DFT results

[r²SCAN] alpha-Ti in P63/mmc, interstitial He, in the lowest form on its migration path (remark: a rival form or path lies close; the same calculation in PBEsol missed its lab check): Ω_rel = 6.9 Å3
[r²SCAN+rVV10] Bi_3 supported on non-terminated Si(100) with a p(2×2) buckled-dimer structure, lowest form found, unreacted with the surface (remark: this method missed its lab check): energy gain per atom on clustering of isolated adatoms (positive if clustering is favourable) = 0.52 eV, single-atom removal energy, referenced to an isolated adatom on the surface = 0.15 eV, per-atom atomisation energy of the adsorbed cluster into gas-phase atoms, leaving the clean slab = 3.25 eV
[rev-vdW-DF2] the reaction RhCl(PF3)2* + Al* → Rh(PF3)2* + AlCl* on Rh(211) (remark: this method missed its lab check; a bond is so stretched that an adsorbate may be little more than its pieces; the barrier may be far too high, as the path may not begin at the reactant's lowest pose; the path may not begin at the reactant's pose; further bonds break past the saddle): activation energy E_a (reference: reactants adsorbed separately) = 0.75 eV
[r²SCAN on HSE06 geometries] monoclinic ZrO2, Cl_O–Nb_Zr pair, charge 0, spin 1, on the O site with 3 Zr at a mean 2.09 Å, about C1 symmetry, nucleus: Nb with 6 O at 2.11 to 2.24 Å and 1 Cl at 2.36 Å, part of the defect and with the most spin (remark: transition-metal guests' couplings missed their lab check; the orbital term is left out, and may be large; in a test radical the isotropic part was over 25% off the all-electron value): axial part (A∥ − A_iso)/2 of the niobium-93 hyperfine tensor = 22.0 MHz